Relaxed structures from a DFT study of these cases, among others:
- the reaction HF(g) → HF(surface, split or whole) on initially bare amorphous Al2O3, after adsorbing 0.9 HF per nm²
- the reaction HF(g) → HF(surface, split or whole) on initially bare amorphous Al2O3, after adsorbing 2.7 HF per nm²
- the removal of one surface atom as AlF3(g) on initially bare amorphous Al2O3, after adsorbing 2.7 HF per nm²
- the removal of one surface atom as H2O(g) on initially bare amorphous Al2O3, after adsorbing 2.7 HF per nm²
- the reaction HF(g) → HF(surface, split or whole) on initially bare amorphous Al2O3, after adsorbing 5.4 HF per nm²
- the removal of one surface atom as AlF3(g) on initially bare amorphous Al2O3, after adsorbing 5.4 HF per nm²
- the removal of one surface atom as H2O(g) on initially bare amorphous Al2O3, after adsorbing 5.4 HF per nm²
- the reaction HF(g) → HF(surface, split or whole) on initially bare amorphous Al2O3, after adsorbing 7.2 HF per nm²

They can include metastable forms and reference structures, such as a clean host or a free molecule. Learned potentials proposed many of the starting structures, and made any amorphous part.

The surface at one coverage (Al36FH7O57), relaxed in r2SCAN+rVV10 with the first 52 atoms held:
101
Lattice="10.3634 0 0 -0.0736 10.699 0 0 0 30" pbc="T T F"
H 0.559 4.656 2
H 9.607 0.713 2.199
H 5.632 10.403 2.731
O 0.467 5.129 2.829
O 9.748 10.666 2.761
H 9.216 6.821 3.071
O 5.081 10.394 3.52
H 5.85 3.325 3.611
H 1.074 0.032 3.696
O 8.667 6.339 3.703
O 9.895 2.857 3.856
O 7.309 9.059 3.923
O 7.394 1.112 4.008
O 5.21 2.731 4.013
O 2.407 3.369 4.13
Al 9.449 4.684 4.081
Al 1.776 5.05 4.104
O 2.843 6.349 4.106
Al 8.641 10.293 4.097
O 1.708 0.529 4.281
Al 1.059 2.227 4.485
Al 5.694 1.061 4.626
O 7.882 4.029 4.639
O 9.609 8.793 4.656
Al 8.473 2.212 4.85
Al 5.698 9.097 4.78
Al 8.071 7.672 4.858
O 3.776 9.044 5.201
Al 3.864 3.176 5.336
O 0.419 4.942 5.326
O 9.387 0.712 5.424
Al 3.141 7.388 5.432
O 4.031 1.361 5.509
O 6.329 7.542 5.528
Al 2.936 10.63 5.5
O 5.972 10.427 5.972
Al 6.879 4.149 6.114
O 0.801 2.328 6.245
O 5.134 4.168 6.174
Al 10.305 8.272 6.16
O 1.593 7.613 6.329
O 9.011 7.104 6.36
O 7.605 2.534 6.503
O 2.728 4.054 6.619
Al 0.226 0.58 6.739
O 4.096 6.629 6.674
Al 0.954 4.024 6.781
O 1.936 10.629 6.955
O 7.274 5.504 7.122
Al 5.875 6.843 7.183
O 9.971 9.604 7.252
Al 4.009 4.947 7.604
Al 8.901 5.96 7.737
Al 5.947 10.16 7.693
Al 8.151 1.927 8.03
O 10.034 4.515 7.961
Al 1.888 7.198 8.041
O 6.343 8.418 8.141
O 9.836 1.4 8.196
O 7.276 0.461 8.527
O 4.442 10.558 8.546
O 2.44 5.628 8.582
O 5.201 5.984 8.646
O 4.64 3.502 8.683
O 0.127 7.387 8.651
Al 2.586 10.39 8.671
O 2.616 8.549 8.843
Al 10.114 9.14 8.946
O 2.418 1.526 9.193
O 7.694 3.157 9.162
Al 0.672 1.399 9.526
O 0.839 10.358 9.544
O 8.611 5.955 9.551
Al 3.588 2.655 9.821
Al 6.056 3.262 9.79
Al 9.623 4.24 9.83
Al 6.899 8.362 9.838
O 8.563 9.107 9.828
Al 7.832 0.015 10.21
Al 4.843 0.043 10.34
O 0.07 2.723 10.438
Al 2.289 5.33 10.36
Al 5.046 6.049 10.367
O 5.085 1.804 10.477
O 0.564 5.325 10.538
Al 10.137 6.88 10.543
O 6.264 9.851 10.605
Al 2.618 8.353 10.666
O 3.036 3.898 10.835
O 6.436 7.054 10.848
O 6.044 4.651 10.901
O 3.441 6.695 10.866
O 3.388 9.896 10.911
Al 7.613 5.602 11.092
O 0.973 8.004 11.067
O 8.46 1.126 11.262
O 8.61 4.154 11.407
Al 9.249 2.553 11.817
O 8.845 6.809 11.841
H 9.096 6.944 12.756
F 9.857 2.459 13.347

The surface at one coverage (Al36F3H9O57), relaxed in r2SCAN+rVV10 with the first 52 atoms held:
105
Lattice="10.3634 0 0 -0.0736 10.699 0 0 0 30" pbc="T T F"
H 0.559 4.656 2
H 9.607 0.713 2.199
H 5.632 10.403 2.731
O 0.467 5.129 2.829
O 9.748 10.666 2.761
H 9.216 6.821 3.071
O 5.081 10.394 3.52
H 5.85 3.325 3.611
H 1.074 0.032 3.696
O 8.667 6.339 3.703
O 9.895 2.857 3.856
O 7.309 9.059 3.923
O 7.394 1.112 4.008
O 5.21 2.731 4.013
O 2.407 3.369 4.13
Al 9.449 4.684 4.081
Al 1.776 5.05 4.104
O 2.843 6.349 4.106
Al 8.641 10.293 4.097
O 1.708 0.529 4.281
Al 1.059 2.227 4.485
Al 5.694 1.061 4.626
O 7.882 4.029 4.639
O 9.609 8.793 4.656
Al 8.473 2.212 4.85
Al 5.698 9.097 4.78
Al 8.071 7.672 4.858
O 3.776 9.044 5.201
Al 3.864 3.176 5.336
O 0.419 4.942 5.326
O 9.387 0.712 5.424
Al 3.141 7.388 5.432
O 4.031 1.361 5.509
O 6.329 7.542 5.528
Al 2.936 10.63 5.5
O 5.972 10.427 5.972
Al 6.879 4.149 6.114
O 0.801 2.328 6.245
O 5.134 4.168 6.174
Al 10.305 8.272 6.16
O 1.593 7.613 6.329
O 9.011 7.104 6.36
O 7.605 2.534 6.503
O 2.728 4.054 6.619
Al 0.226 0.58 6.739
O 4.096 6.629 6.674
Al 0.954 4.024 6.781
O 1.936 10.629 6.955
O 7.274 5.504 7.122
Al 5.875 6.843 7.183
O 9.971 9.604 7.252
Al 4.009 4.947 7.604
Al 8.892 5.916 7.707
Al 5.93 10.191 7.751
O 10.079 4.558 7.923
Al 8.214 1.849 7.987
Al 1.88 7.264 8.041
O 9.864 1.3 8.199
O 6.276 8.43 8.177
O 2.344 5.68 8.437
O 7.252 0.515 8.611
O 5.294 5.833 8.552
Al 2.551 10.343 8.673
O 4.428 10.573 8.68
O 0.192 7.479 8.757
O 2.785 8.477 8.886
Al 9.965 9.171 8.914
F 8.144 3.231 9.008
O 3.835 3.987 9.3
O 2.329 1.353 9.42
O 8.703 5.923 9.522
O 0.913 10.114 9.512
Al 0.48 1.137 9.752
Al 9.773 4.251 9.803
Al 6.869 8.355 9.888
O 8.513 9.013 9.853
Al 3.383 2.521 10.142
Al 2.443 5.056 10.118
O 0.169 2.764 10.343
Al 5.137 5.706 10.258
Al 7.844 0.181 10.412
O 0.728 5.354 10.475
Al 10.175 6.831 10.476
Al 4.729 10.616 10.505
Al 2.897 8.089 10.642
O 6.457 6.88 10.718
O 6.31 9.856 10.707
O 9.488 0.625 10.849
O 3.534 6.396 10.776
O 4.762 1.684 10.851
O 6.112 4.453 11.062
Al 7.677 5.513 11.052
O 3.557 9.566 11.179
O 7.413 1.734 11.291
O 2.589 3.626 11.322
O 8.723 4.121 11.33
O 1.151 7.904 11.263
Al 9.144 2.346 11.587
Al 6.034 2.743 11.642
H 0.873 8.781 11.565
H 1.795 3.4 11.821
O 8.928 6.769 11.817
H 9.234 6.693 12.724
F 9.796 2.256 13.118
F 5.677 2.843 13.254

The surface at one coverage (Al36F6H12O57), relaxed in r2SCAN+rVV10 with the first 52 atoms held:
111
Lattice="10.3634 0 0 -0.0736 10.699 0 0 0 30" pbc="T T F"
H 0.559 4.656 2
H 9.607 0.713 2.199
H 5.632 10.403 2.731
O 0.467 5.129 2.829
O 9.748 10.666 2.761
H 9.216 6.821 3.071
O 5.081 10.394 3.52
H 5.85 3.325 3.611
H 1.074 0.032 3.696
O 8.667 6.339 3.703
O 9.895 2.857 3.856
O 7.309 9.059 3.923
O 7.394 1.112 4.008
O 5.21 2.731 4.013
O 2.407 3.369 4.13
Al 9.449 4.684 4.081
Al 1.776 5.05 4.104
O 2.843 6.349 4.106
Al 8.641 10.293 4.097
O 1.708 0.529 4.281
Al 1.059 2.227 4.485
Al 5.694 1.061 4.626
O 7.882 4.029 4.639
O 9.609 8.793 4.656
Al 8.473 2.212 4.85
Al 5.698 9.097 4.78
Al 8.071 7.672 4.858
O 3.776 9.044 5.201
Al 3.864 3.176 5.336
O 0.419 4.942 5.326
O 9.387 0.712 5.424
Al 3.141 7.388 5.432
O 4.031 1.361 5.509
O 6.329 7.542 5.528
Al 2.936 10.63 5.5
O 5.972 10.427 5.972
Al 6.879 4.149 6.114
O 0.801 2.328 6.245
O 5.134 4.168 6.174
Al 10.305 8.272 6.16
O 1.593 7.613 6.329
O 9.011 7.104 6.36
O 7.605 2.534 6.503
O 2.728 4.054 6.619
Al 0.226 0.58 6.739
O 4.096 6.629 6.674
Al 0.954 4.024 6.781
O 1.936 10.629 6.955
O 7.274 5.504 7.122
Al 5.875 6.843 7.183
O 9.971 9.604 7.252
Al 4.009 4.947 7.604
O 9.996 4.681 7.694
Al 5.941 10.149 7.716
Al 8.875 6.057 7.768
Al 1.688 7.169 8.043
O 6.346 8.414 8.122
O 9.766 1.285 8.158
Al 8.033 2.034 8.165
H 10.338 1.977 8.522
O 2.356 5.674 8.504
O -0.036 7.314 8.507
O 7.258 0.449 8.61
O 5.274 5.827 8.607
Al 2.417 10.187 8.652
O 4.351 10.443 8.654
F 6.422 2.841 8.775
O 2.596 8.397 8.908
Al 9.788 8.955 8.885
F 1.126 3.284 8.995
O 3.817 3.792 9.21
Al 9.992 4.375 9.424
O 8.619 5.578 9.531
O 8.861 2.994 9.567
O 2.199 0.987 9.728
O 0.708 9.766 9.757
Al 6.648 8.315 9.92
O 8.343 8.99 9.888
Al 3.199 2.38 10.029
F 4.794 8.045 10.036
Al 2.498 4.872 10.08
Al 7.778 0.037 10.347
Al 5.243 5.8 10.327
Al 4.675 10.573 10.423
Al 6.029 2.762 10.481
O 0.753 5.155 10.597
Al 3.103 7.879 10.56
O 4.668 1.627 10.676
Al 0.733 0.518 10.79
O 6.222 9.865 10.792
O 3.553 6.14 10.888
O 6.641 6.83 10.882
H 0.972 8.534 10.919
O 9.335 0.566 11.002
O 6.203 4.425 10.998
Al 7.806 5.469 11.071
O 7.238 1.705 11.158
Al 8.906 2.331 11.207
O 2.662 3.478 11.326
O 3.448 9.57 11.286
O 1.423 7.766 11.369
F 0.356 2.349 11.499
Al 0.454 6.335 11.838
H 8.751 7.534 11.777
H 2.731 10.001 11.816
H 1.905 3.316 11.895
O 8.67 4.016 11.997
O 9.055 6.639 11.979
F 1.501 0.071 12.251
H 9.232 4.261 12.742
F 0.881 5.654 13.293

The surface at one coverage (Al36F8H14O57), relaxed in r2SCAN+rVV10 with the first 52 atoms held:
115
Lattice="10.3634 0 0 -0.0736 10.699 0 0 0 30" pbc="T T F"
H 0.559 4.656 2
H 9.607 0.713 2.199
H 5.632 10.403 2.731
O 0.467 5.129 2.829
O 9.748 10.666 2.761
H 9.216 6.821 3.071
O 5.081 10.394 3.52
H 5.85 3.325 3.611
H 1.074 0.032 3.696
O 8.667 6.339 3.703
O 9.895 2.857 3.856
O 7.309 9.059 3.923
O 7.394 1.112 4.008
O 5.21 2.731 4.013
O 2.407 3.369 4.13
Al 9.449 4.684 4.081
Al 1.776 5.05 4.104
O 2.843 6.349 4.106
Al 8.641 10.293 4.097
O 1.708 0.529 4.281
Al 1.059 2.227 4.485
Al 5.694 1.061 4.626
O 7.882 4.029 4.639
O 9.609 8.793 4.656
Al 8.473 2.212 4.85
Al 5.698 9.097 4.78
Al 8.071 7.672 4.858
O 3.776 9.044 5.201
Al 3.864 3.176 5.336
O 0.419 4.942 5.326
O 9.387 0.712 5.424
Al 3.141 7.388 5.432
O 4.031 1.361 5.509
O 6.329 7.542 5.528
Al 2.936 10.63 5.5
O 5.972 10.427 5.972
Al 6.879 4.149 6.114
O 0.801 2.328 6.245
O 5.134 4.168 6.174
Al 10.305 8.272 6.16
O 1.593 7.613 6.329
O 9.011 7.104 6.36
O 7.605 2.534 6.503
O 2.728 4.054 6.619
Al 0.226 0.58 6.739
O 4.096 6.629 6.674
Al 0.954 4.024 6.781
O 1.936 10.629 6.955
O 7.274 5.504 7.122
Al 5.875 6.843 7.183
O 9.971 9.604 7.252
Al 4.009 4.947 7.604
Al 5.94 10.094 7.658
Al 8.954 6.063 7.792
H 2.717 1.804 7.94
O 10.114 4.662 7.857
Al 7.933 1.804 8.067
Al 1.754 7.22 8.084
O 6.386 8.407 8.128
O 9.674 1.406 8.259
O 4.303 10.397 8.414
O 6.981 0.475 8.546
O 2.492 5.729 8.527
O 0.017 7.381 8.518
O 5.313 5.853 8.631
Al 2.371 10.277 8.647
H 7.145 4.065 8.725
H 4.556 0.559 8.83
O 2.565 1.411 8.808
Al 9.943 9.07 8.948
O 6.963 3.139 8.978
O 2.521 8.517 8.993
F 1.505 3.566 9.293
O 4.037 3.719 9.27
O 0.705 10.33 9.544
Al 10.211 4.512 9.65
O 8.701 5.586 9.57
Al 6.679 8.578 9.908
Al -0.002 1.275 9.957
O 8.488 9.005 9.979
F 4.854 8.22 10.1
Al 2.953 2.459 10.195
Al 5.572 3.073 10.151
Al 2.577 5.083 10.195
Al 5.248 6.176 10.336
O 9.695 3.023 10.383
O 4.575 1.64 10.606
O 0.88 5.5 10.712
Al 3.038 8.146 10.703
O 6.758 7.022 10.845
O 3.585 6.395 10.884
F 1.524 1.604 10.98
O 5.683 4.585 11.116
Al 8.22 6.108 11.141
O 6.412 9.978 11.067
O 9.082 0.872 11.174
O 3.496 9.861 11.329
F 6.887 2.338 11.39
Al 8.167 10.106 11.372
O 2.859 3.764 11.451
Al 5.05 0.204 11.557
Al 8.619 2.603 11.715
O 1.617 8.082 11.671
H 6.303 4.535 11.86
H 2.768 10.057 11.938
O 8.159 4.565 12.076
Al 0.796 6.655 12.069
O 9.378 6.993 12.138
H 2.283 3.764 12.224
H 9.11 7.878 12.495
F 8.537 9.286 12.794
H 8.471 4.62 12.991
F 5.149 0.593 13.158
F 9.006 2.532 13.333
F 1.209 5.741 13.4

The surface at one coverage (Al36F11H17O57), relaxed in r2SCAN+rVV10 with the first 52 atoms held:
121
Lattice="10.3634 0 0 -0.0736 10.699 0 0 0 30" pbc="T T F"
H 0.559 4.656 2
H 9.607 0.713 2.199
H 5.632 10.403 2.731
O 0.467 5.129 2.829
O 9.748 10.666 2.761
H 9.216 6.821 3.071
O 5.081 10.394 3.52
H 5.85 3.325 3.611
H 1.074 0.032 3.696
O 8.667 6.339 3.703
O 9.895 2.857 3.856
O 7.309 9.059 3.923
O 7.394 1.112 4.008
O 5.21 2.731 4.013
O 2.407 3.369 4.13
Al 9.449 4.684 4.081
Al 1.776 5.05 4.104
O 2.843 6.349 4.106
Al 8.641 10.293 4.097
O 1.708 0.529 4.281
Al 1.059 2.227 4.485
Al 5.694 1.061 4.626
O 7.882 4.029 4.639
O 9.609 8.793 4.656
Al 8.473 2.212 4.85
Al 5.698 9.097 4.78
Al 8.071 7.672 4.858
O 3.776 9.044 5.201
Al 3.864 3.176 5.336
O 0.419 4.942 5.326
O 9.387 0.712 5.424
Al 3.141 7.388 5.432
O 4.031 1.361 5.509
O 6.329 7.542 5.528
Al 2.936 10.63 5.5
O 5.972 10.427 5.972
Al 6.879 4.149 6.114
O 0.801 2.328 6.245
O 5.134 4.168 6.174
Al 10.305 8.272 6.16
O 1.593 7.613 6.329
O 9.011 7.104 6.36
O 7.605 2.534 6.503
O 2.728 4.054 6.619
Al 0.226 0.58 6.739
O 4.096 6.629 6.674
Al 0.954 4.024 6.781
O 1.936 10.629 6.955
O 7.274 5.504 7.122
Al 5.875 6.843 7.183
O 9.971 9.604 7.252
Al 4.009 4.947 7.604
Al 8.89 5.938 7.732
Al 5.815 10.135 7.659
O 10.049 4.566 7.919
Al 8.169 1.802 8.012
Al 1.947 7.231 8.043
O 6.293 8.459 8.176
O 9.826 1.254 8.267
O 6.911 0.668 8.444
F 4.265 3.344 8.625
O 2.582 5.737 8.594
O 5.228 5.823 8.656
O 0.272 7.363 8.674
O 2.909 8.582 8.662
Al 2.559 10.41 8.684
O 4.444 10.67 8.68
Al 9.994 9.05 8.866
F 8.115 3.219 9.018
F 1.791 3.614 9.147
O 2.193 1.258 9.47
O 8.563 5.825 9.539
H 3.224 8.449 9.578
O 0.872 10.003 9.559
Al 3.152 2.638 9.795
Al 9.581 4.197 9.782
Al 5.797 0.707 9.902
Al 0.385 1.041 9.947
O 8.734 8.436 9.863
Al 6.986 8.544 9.887
Al 2.183 5.161 10.241
Al 4.999 6.173 10.347
Al 9.871 6.934 10.487
F 9.159 0.307 10.625
F 4.474 1.691 10.567
O 10.268 2.672 10.574
O 0.475 5.374 10.578
O 6.407 7.142 10.725
O 6.468 10 10.715
O 6.942 1.668 10.945
O 3.342 6.504 10.932
H 0.923 8.831 10.857
H 7.111 2.615 11.052
O 3.192 3.876 11.082
Al 7.484 5.65 11.148
F 3.042 9.174 11.206
O 0.83 7.972 11.334
O 8.416 4.145 11.401
O 5.768 4.892 11.373
H 1.893 0.019 11.787
Al 7.764 0.256 11.846
O 1.121 0.606 11.874
O 8.749 6.706 11.971
Al 9.549 3.047 12.149
Al 2.51 7.672 12.055
Al 4.508 4.057 12.29
H 0.474 0.131 12.415
H 8.53 7.566 12.366
F 8.346 9.561 12.622
O 8.819 1.561 12.836
H 0.959 5.628 12.921
F 5.041 2.625 12.998
O 1.689 6.241 13.109
H 5.816 1.194 13.19
O 6.409 0.41 13.263
F 0.179 3.763 13.288
H 5.795 10.325 13.417
F 3.328 8.108 13.453
F 3.917 4.984 13.559
H 2.398 5.732 13.559
H 8.767 1.467 13.791

The surface at one coverage (Al36F11H17O57), relaxed in r2SCAN+rVV10 with the first 52 atoms held:
121
Lattice="10.3634 0 0 -0.0736 10.699 0 0 0 30" pbc="T T F"
H 0.559 4.656 2
H 9.607 0.713 2.199
H 5.632 10.403 2.731
O 0.467 5.129 2.829
O 9.748 10.666 2.761
H 9.216 6.821 3.071
O 5.081 10.394 3.52
H 5.85 3.325 3.611
H 1.074 0.032 3.696
O 8.667 6.339 3.703
O 9.895 2.857 3.856
O 7.309 9.059 3.923
O 7.394 1.112 4.008
O 5.21 2.731 4.013
O 2.407 3.369 4.13
Al 9.449 4.684 4.081
Al 1.776 5.05 4.104
O 2.843 6.349 4.106
Al 8.641 10.293 4.097
O 1.708 0.529 4.281
Al 1.059 2.227 4.485
Al 5.694 1.061 4.626
O 7.882 4.029 4.639
O 9.609 8.793 4.656
Al 8.473 2.212 4.85
Al 5.698 9.097 4.78
Al 8.071 7.672 4.858
O 3.776 9.044 5.201
Al 3.864 3.176 5.336
O 0.419 4.942 5.326
O 9.387 0.712 5.424
Al 3.141 7.388 5.432
O 4.031 1.361 5.509
O 6.329 7.542 5.528
Al 2.936 10.63 5.5
O 5.972 10.427 5.972
Al 6.879 4.149 6.114
O 0.801 2.328 6.245
O 5.134 4.168 6.174
Al 10.305 8.272 6.16
O 1.593 7.613 6.329
O 9.011 7.104 6.36
O 7.605 2.534 6.503
O 2.728 4.054 6.619
Al 0.226 0.58 6.739
O 4.096 6.629 6.674
Al 0.954 4.024 6.781
O 1.936 10.629 6.955
O 7.274 5.504 7.122
Al 5.875 6.843 7.183
O 9.971 9.604 7.252
Al 4.009 4.947 7.604
Al 8.971 5.955 7.739
Al 6.014 10.099 7.692
O 9.954 4.396 7.929
Al 8.175 1.815 7.98
Al 1.759 7.133 8.079
O 9.872 1.308 8.19
O 6.254 8.384 8.172
O 7.601 0.154 8.345
F 4.302 3.149 8.276
O 0.051 7.068 8.476
Al 2.801 10.217 8.51
O 2.464 5.612 8.617
O 5.216 5.769 8.63
O 4.57 10.516 8.661
F 1.651 2.965 8.791
Al 9.123 9.927 8.784
O 2.417 8.548 9.001
F 8.03 2.966 9.226
O 2.357 0.894 9.527
Al 3.328 2.486 9.532
O 8.473 5.769 9.514
Al 0.669 1.49 9.552
O 8.615 8.521 9.693
Al 9.554 4.248 9.889
Al 6.885 8.426 9.874
O 10.157 10.648 10.09
Al 9.804 7.016 10.22
Al 4.967 6.014 10.322
Al 2.207 5.231 10.444
O 4.729 1.859 10.463
O 0.454 5.408 10.483
Al 4.943 0.147 10.647
O 0.021 2.719 10.6
O 3.364 3.901 10.587
O 6.323 7.065 10.743
O 3.373 6.632 10.807
O 6.269 9.776 10.829
Al 2.561 8.197 10.863
F 3.489 9.697 10.888
H 10.169 10.263 10.99
Al 7.476 5.666 11.101
O 0.783 8.053 11.07
O 5.836 4.772 11.232
O 8.472 4.202 11.442
H 10.052 2.48 11.495
Al 5.016 3.248 11.607
H 7.953 3.428 11.714
O 8.785 6.768 11.78
H 0.438 8.451 11.888
F 6.506 2.552 12.276
H 8.476 7.532 12.309
O 5.003 0.215 12.498
O 2.029 5.035 12.542
F 10.06 9.944 12.576
Al 6.34 9.731 12.704
H 1.124 4.773 12.754
O 2.778 8.311 12.783
H 2.634 4.336 12.872
H 4.747 0.959 13.049
H 7.143 1.287 13.008
F 9.764 1.829 12.962
F 4.059 3.153 13.021
F 7.708 8.716 12.992
H 3.732 8.487 13.07
H 2.519 7.491 13.224
O 7.502 0.404 13.261
F 5.227 8.559 13.338
Al 9.251 0.324 13.576
F 9.628 0.046 15.15

The surface at one coverage (Al36F16H22O57), relaxed in r2SCAN+rVV10 with the first 52 atoms held:
131
Lattice="10.3634 0 0 -0.0736 10.699 0 0 0 30" pbc="T T F"
H 0.559 4.656 2
H 9.607 0.713 2.199
H 5.632 10.403 2.731
O 0.467 5.129 2.829
O 9.748 10.666 2.761
H 9.216 6.821 3.071
O 5.081 10.394 3.52
H 5.85 3.325 3.611
H 1.074 0.032 3.696
O 8.667 6.339 3.703
O 9.895 2.857 3.856
O 7.309 9.059 3.923
O 7.394 1.112 4.008
O 5.21 2.731 4.013
O 2.407 3.369 4.13
Al 9.449 4.684 4.081
Al 1.776 5.05 4.104
O 2.843 6.349 4.106
Al 8.641 10.293 4.097
O 1.708 0.529 4.281
Al 1.059 2.227 4.485
Al 5.694 1.061 4.626
O 7.882 4.029 4.639
O 9.609 8.793 4.656
Al 8.473 2.212 4.85
Al 5.698 9.097 4.78
Al 8.071 7.672 4.858
O 3.776 9.044 5.201
Al 3.864 3.176 5.336
O 0.419 4.942 5.326
O 9.387 0.712 5.424
Al 3.141 7.388 5.432
O 4.031 1.361 5.509
O 6.329 7.542 5.528
Al 2.936 10.63 5.5
O 5.972 10.427 5.972
Al 6.879 4.149 6.114
O 0.801 2.328 6.245
O 5.134 4.168 6.174
Al 10.305 8.272 6.16
O 1.593 7.613 6.329
O 9.011 7.104 6.36
O 7.605 2.534 6.503
O 2.728 4.054 6.619
Al 0.226 0.58 6.739
O 4.096 6.629 6.674
Al 0.954 4.024 6.781
O 1.936 10.629 6.955
O 7.274 5.504 7.122
Al 5.875 6.843 7.183
O 9.971 9.604 7.252
Al 4.009 4.947 7.604
Al 8.896 5.931 7.699
Al 5.865 10.117 7.655
O 9.965 4.516 7.868
Al 8.115 1.826 8.029
Al 1.88 7.251 8.044
O 6.311 8.437 8.164
O 9.753 1.225 8.264
O 6.872 0.697 8.506
O 2.458 5.704 8.512
F 4.212 3.333 8.6
O 0.158 7.362 8.624
O 4.456 10.613 8.616
O 5.193 5.798 8.685
Al 2.667 10.322 8.742
F 1.665 3.496 8.798
Al 9.77 8.993 8.82
O 2.611 8.535 8.929
F 8.077 3.172 9.148
O 2.012 1.148 9.348
O 8.592 5.85 9.474
Al 2.964 2.572 9.573
Al 9.469 4.26 9.777
O 0.47 9.976 9.79
Al 5.697 0.667 9.92
Al 0.23 1.071 9.905
O 8.584 8.409 9.894
Al 6.793 8.434 9.955
Al 2.085 5.187 10.168
H 7.359 6.26 10.248
F 4.301 1.67 10.432
Al 4.96 6.175 10.392
Al 9.834 6.92 10.388
F 4.734 8.103 10.373
O 10.305 2.759 10.463
O 0.395 5.335 10.568
H 0.657 9.486 10.625
F 8.94 0.574 10.669
O 6.633 6.812 10.697
O 6.421 9.971 10.733
Al 2.9 8.187 10.765
F 2.987 9.969 10.802
O 2.815 3.723 10.931
O 3.202 6.384 10.862
O 6.67 1.695 11.118
H 0.569 3.083 11.12
O 1.003 7.925 11.152
H 7.56 3.807 11.31
O 8.424 4.186 11.529
O 5.19 4.761 11.574
H 6.086 2.182 11.721
F 0.937 0.823 11.807
Al 7.614 0.231 11.888
O 9.081 6.912 12.101
H 1.002 7.559 12.063
H 5.83 5.044 12.262
H 8.722 7.79 12.347
Al 3.834 3.8 12.401
H 8.699 2.366 12.557
F 8.323 9.565 12.603
O 3.284 8.35 12.671
Al 8.502 5.402 12.826
F 4.878 2.544 12.946
O 8.444 1.56 13.04
H 3.105 9.248 13.019
F 2.367 2.638 13.19
H 2.767 7.739 13.238
O 6.205 0.148 13.318
Al 1.641 1.115 13.331
H 5.599 10.044 13.299
H 5.593 0.904 13.399
F 6.948 5.51 13.445
F 3.414 4.908 13.597
H 2.112 5.884 13.626
O 1.475 6.63 13.611
H 9.175 1.333 13.651
F 2.749 10.695 13.705
F 9.637 4.933 13.955
H 0.669 6.27 14.008
F 0.351 1.156 14.383
